First-principles data

With PBEsol, we obtain for Al2InBi3 (space group P6/mmm) a density of states N(E) averaged over approximately E_F ± 0.2 eV of 0.490 states/eV per atom.
With PBE, we obtain for Bi2RuFeO6 (space group R3, rhombohedral) (-4.5% biaxial strain parallel to (0001), zero out-of-plane strain) (remark: doubtful) a density of states N(E) averaged over approximately E_F ± 0.2 eV of 0.643 states/eV per atom and a spin polarization near the Fermi level of 30.47 %.
Calculations on Mn3IrN (space group Pm-3m, cubic) with PBE (remark: doubtful) yield a density of states N(E) averaged over approximately E_F ± 0.2 eV of 1.283 states/eV per atom.
With PBEsol, we obtain for Ni2NF (space group P-4m2, tetragonal) (remark: doubtful) a density of states N(E) averaged over approximately E_F ± 0.2 eV of 0.347 states/eV per atom.